We ran r2SCAN+rVV10 on Rb3Au3Sb2 [R-3m] and found that its band-gap shift per unit pressure is -84.7 meV/GPa, its computed band gap volume deformation potential is 1.86 eV, its computed slope of the minimum direct gap vs. ln(V/V0) is -0.11 eV and its bulk modulus (K) is 22.0 GPa.